First-principles data

We ran r²SCAN+rVV10 on a free-standing (111) slab of monoclinic (P21/c) Hf0.5Zr0.5O2 with 5 cation layers (Hf and Zr alternating from plane to plane, clean and uncapped) (remark: this method missed its lab check) and found that its percentage change from bulk in the separation of cation layers 1 and 2 (labelled from the surface inwards, mean of upper and lower faces) is -0.2 % and its percentage change from bulk in the separation of cation layers 2 and 3 (labelled from the surface inwards, mean of upper and lower faces) is 0.2 %.

When the 10-cation-layer free-standing (110) slab of NaCl-type AlN (Fm-3m) (no adsorbates) is calculated with r²SCAN+rVV10 (remark: this method missed its lab check), the percentage change from bulk in the separation of cation layers 1 and 2 (labelled from the surface inwards, mean of upper and lower faces) is -15.7 %, the percentage change from bulk in the separation of cation layers 2 and 3 (labelled from the surface inwards, mean of upper and lower faces) is 9.0 %, the percentage change from bulk in the separation of cation layers 3 and 4 (labelled from the surface inwards, mean of upper and lower faces) is -3.7 %, the percentage change from bulk in the separation of cation layers 4 and 5 (labelled from the surface inwards, mean of upper and lower faces) is 2.0 % and the percentage change from bulk in the separation of cation layers 5 and 6 (labelled from the surface inwards, mean of upper and lower faces) is -1.4 %.

When a free-standing (110) slab of monoclinic (P21/c) HfO2 with 8 cation layers (bare 2×1 slab) is calculated with r²SCAN+rVV10 (remark: this method missed its lab check), the percentage change from bulk in the separation of cation layers 1 and 2 (labelled from the surface inwards, mean of upper and lower faces) is -16.5 %, the percentage change from bulk in the separation of cation layers 2 and 3 (labelled from the surface inwards, mean of upper and lower faces) is 7.3 %, the percentage change from bulk in the separation of cation layers 3 and 4 (labelled from the surface inwards, mean of upper and lower faces) is -5.1 % and the percentage change from bulk in the separation of cation layers 4 and 5 (labelled from the surface inwards, mean of upper and lower faces) is 2.9 %.

When a free-standing (001) film of 8 cation layers cut from antipolar orthorhombic (Pbca) ZrO2 (indexed on a 10.1 × 5.3 × 5.1 Å cell, bare) is calculated with r²SCAN+rVV10 (remark: this method missed its lab check), the percentage change from bulk in the separation of cation layers 1 and 2 (labelled from the surface inwards, mean of upper and lower faces) is -1.5 %, the percentage change from bulk in the separation of cation layers 2 and 3 (labelled from the surface inwards, mean of upper and lower faces) is 0.0 %, the percentage change from bulk in the separation of cation layers 3 and 4 (labelled from the surface inwards, mean of upper and lower faces) is -0.1 % and the percentage change from bulk in the separation of cation layers 4 and 5 (labelled from the surface inwards, mean of upper and lower faces) is -0.1 %.

We ran r²SCAN+rVV10 on an isolated TiO2(001) slab of 6 cation layers cleaved from bulk anatase (I41/amd) (2×2 supercell, 6 HF adsorbed on each surface per 57 Å² cell) (remark: not checked against measurements) and found that its percentage change from bulk in the separation of cation layers 1 and 2 (labelled from the surface inwards, mean of upper and lower faces) is 0.2 %, its percentage change from bulk in the separation of cation layers 2 and 3 (labelled from the surface inwards, mean of upper and lower faces) is -0.3 % and its percentage change from bulk in the separation of cation layers 3 and 4 (labelled from the surface inwards, mean of upper and lower faces) is 0.0 %.

When a (100) slab in vacuum with 4 cation layers cleaved from bulk α-PbO2-type SnO2 (space group Pbcn) (indices defined for lattice constants 4.7, 5.7, 5.2 Å, nothing adsorbed) is calculated with r²SCAN+rVV10 (remark: this method missed its lab check), the percentage change from bulk in the separation of cation layers 1 and 2 (labelled from the surface inwards, mean of upper and lower faces) is -0.9 % and the percentage change from bulk in the separation of cation layers 2 and 3 (labelled from the surface inwards, mean of upper and lower faces) is -0.6 %.